* random bcc W0.75Mo0.25 alloy: DFT (r2SCAN) mean Bader charge of W -0.04 e, mean Bader charge of Mo 0.13 e
* a random bcc W0.75Re0.25 alloy: DFT (r2SCAN) mean Bader charge of W 0.18 e, mean Bader charge of Re -0.53 e
* Pbca HfO2 with 12.5% W on the cation sublattice and 6.25% of the cation sites left vacant for charge compensation, stress-free, one quasi-random Hf26W4O64 cell: r²SCAN+rVV10 mean Bader charge on W atoms 3.10 e, mean Bader charge on Hf atoms 2.73 e, mean Bader charge on O atoms -1.30 e
* orthorhombic Pbcn (non-polar) Hf0.5Zr0.5O2 doped with W at a 12.5% cation-site fraction, charge balanced by cation vacancies at a 6.25% cation-site fraction, stress-free, one quasi-random Zr14Hf12W4O64 cell: r²SCAN+rVV10 mean Bader charge on W atoms 3.16 e, mean Bader charge on Hf atoms 2.73 e, mean Bader charge on Zr atoms 2.69 e, mean Bader charge on O atoms -1.30 e
* random bcc W0.75Ta0.25 alloy: DFT (r2SCAN) mean Bader charge of W -0.21 e, mean Bader charge of Ta 0.64 e